DFT results

r2SCAN on r2SCAN+rVV10 geometries predicts that a free-standing ZrO$_2$ slab (parent phase: cubic Fm-3m, orientation: (110), cation layers: 3) (uncovered surfaces, symmetry kept fixed) (remark: not checked against measurements; keeps its phase only while its symmetry is held) has a surface formation energy (mean of both faces) of 1.83 J m⁻², an energy with respect to the bulk monoclinic (P21/c) phase of 1555.2 meV per cation and an absolute electrostatic potential energy difference between the vacuum regions on either side of the slab of 0.00 eV.
PBEsol on r2SCAN+rVV10 geometries predicts that an isolated slab with 6 metal-atom layers built from bulk P21/c HfO$_2$ in the (011) orientation (bare surfaces) (remark: not checked against measurements) has a surface formation energy (mean of both faces) of 1.63 J m⁻², an energy with respect to the bulk monoclinic (P21/c) phase of 631.6 meV per cation and an absolute electrostatic potential energy difference between the vacuum regions on either side of the slab of 0.00 eV.
LDA on r2SCAN+rVV10 geometries gives free-standing rs-MgO(110) (bulk space group Fm-3m, thickness of 10 cation layers) (2 adsorbed HF per face in a 2×2 cell (50 Å²)) (remark: not checked against measurements) a surface formation energy (mean of both faces, relative to the crystal and free HF at 0 K) of 0.39 J m⁻², an energy relative to the bulk rock salt (Fm-3m) phase and free HF at 0 K of 60.4 meV per cation and an integral adsorption energy per HF, starting from the uncovered film (negative for exothermic uptake) of -3.342 eV.
r2SCAN+rVV10 predicts that a slab model of the tetragonal Hf$_{0.5}$Zr$_{0.5}$O$_2$ (110) surface (P42/nmc, free-standing, 6 cation layers) (indexed on a 3.6 × 3.6 × 5.2 Å cell, Hf and Zr in alternate planes, at +3% biaxial strain, bare, held to its symmetry) (remark: not checked against measurements; keeps its phase only while its symmetry is held) has a surface formation energy (mean of both faces, relative to the equally strained crystal) of 2.36 J m⁻², an energy with respect to strain-free monoclinic bulk (P21/c) of 852.1 meV per cation, an energy relative to the most stable structure found for this film of 260 meV per cation and an absolute electrostatic potential energy difference between the vacuum regions on either side of the slab of 0.00 eV.
one-shot HSE06 on r2SCAN+rVV10 orbitals and geometries gives a free-standing α-Al$_2$O$_3$(10-10) thin film (corundum, R-3c, 6 cation layers) (clean slab, indexed to a 4.8 × 4.8 × 13.0 Å bulk cell) (remark: not checked against measurements) a surface formation energy (mean of both faces) of 2.21 J m⁻² and an energy relative to the bulk α (corundum, R-3c) phase of 707.8 meV per cation.
r2SCAN+rVV10//rev-vdW-DF2 gives a (103) slab of tetragonal zirconium trialuminide (ZrAl$_3$) [I4/mmm] (outer planes as cut: Zr/Al/Zr/Al at depths of 0.0/0.5/0.9/1.3 Å, axes: 4.0 × 4.0 × 17.3 Å) (remark: not checked against measurements) a surface formation energy (at mid-range chemical potentials) of 2.63 J m⁻².
PBEsol on r2SCAN+rVV10 geometries predicts that a substrate-free film of 4 cation layers cut parallel to (10-10) from a wurtzite-type ZnO crystal (P63mc) (bare surfaces) (remark: not checked against measurements) has a surface formation energy (mean of both faces) of 1.00 J m⁻², a relative energy (bulk P63mc wurtzite taken as zero) of 261.6 meV per cation and an absolute electrostatic potential energy difference between the vacuum regions on either side of the slab of 0.01 eV.